| Compound | Case | Theory | Remark | Result |
|---|---|---|---|---|
| an O vacancy near the interface of amorphous La2O3 on amorphous HfO2 | 0.4 Å into the amorphous HfO2 from interface 2, at a site bonded to 3 Hf + 1 La | HISS | one site in one model; a metastable level in HSE06; not converged with the cell's size; a lower structure may be missing; the same calculation in HSE06 missed its lab check | transition level above valence band of amorphous La2O3 (+2/+1) 4.32 eV |
| oxygen vacancy (V_O) close to the interface between amorphous La₂O₃ and amorphous SiO₂ | 4.1 Å into the amorphous La2O3 from interface 1, at a site bonded to 4 La | r2SCAN | one site in one model; the glass itself may hold the carrier; a lower electronic state wasn't relaxed; not converged with the cell's size; the same calculation in HSE06 missed its lab check | transition level above valence band of amorphous La2O3 (+1/0) 3.37 eV |